Calculated properties

Calculations on monoclinic Sb$_{4}$Se$_{4}$BrCl$_{3}$ (space group Cm) with HSE06+D3(BJ) (remark: doubtful: it includes the strain energy of another functional's geometry) yield an energy of mixing ΔE$_{mix}$ (reference states: SbSeCl and SbSeBr, both in space group P63mc) of 1.016 meV atom⁻¹.